First-principles data

Q: What does r²SCAN give for Al at the C position in silicon carbodiimide nitride (No. 41)?
A: The d$_{min}$(Al–N), q = -3 is 1.72 angstrom and the Al off-site displacement, q = -3 is 1.04 angstrom.